First-principles data

formula  space group  system  functional  remark  result  lab value
NiAs-type platinum monobismuthide  -  antimony replacing bismuth (Sb_Bi), 1 in 16  DFT (PBEsol)  -  lattice constant a 4.349 Å; lattice constant c 5.488 Å; mean distance from the doped site to its 6 nearest neighbours 2.765 Å; change in volume per atom -0.557 %  -
orthorhombic ordered Sn0.4Si0.1Ge0.5  Imm2  antimony replacing tin (Sb_Sn) (site 2 of 4), 12.5% Sb  DFT (r2SCAN)  -  lattice constant a 4.292 Å; lattice constant b 4.271 Å; lattice constant c 30.01 Å; mean distance from the doped site to its 4 nearest neighbours 2.666 Å; change in volume per atom 0.903 %  -
hexagonal manganese diboride  P6/mmm  iron replacing manganese (Fe_Mn), 1 in 8  DFT (PBE)  not the ground state  lattice constant a 2.985 Å; lattice constant c 2.931 Å; mean distance from the doped site to its 12 nearest neighbours 2.265 Å; change in volume per atom -0.085 %  -
hexagonal Ba2Ag2CS  P-6m2  nitrogen replacing carbon (N_C), 1 in 4  DFT (PBEsol)  -  lattice constant a 4.266 Å; lattice constant c 9.049 Å; mean distance from the doped site to its 3 nearest neighbours 2.888 Å; change in volume per atom 2.765 %  -
Ta3WC2  P3m1  Ti substituting for Ta (site 2 of 3), 1 in 12  DFT (PBEsol)  -  lattice constant a 3.077 Å; lattice constant c 9.667 Å; mean distance from the doped site to its 3 nearest neighbours 2.129 Å; change in volume per atom -0.550 %  -
stannite-type CZTS  -  -  DFT (PBEsol)  -  lattice constant a 5.383 Å; lattice constant c 10.77 Å  a = 5.427, c = 10.848 Å (kesterite, powder, X-ray diffraction)
Au2Ge  I41/amd  -  DFT (r2SCAN)  doubtful: the k-mesh, or the interpolation on it, may be too coarse  lattice constant a 5.575 Å; lattice constant c 7.585 Å; mean distance to the nearest neighbour 2.879 Å  -
trigonal Co2NiSi6  P-3m1  -  DFT (PBEsol)  -  lattice constant a 3.759 Å; lattice constant c 9.266 Å  -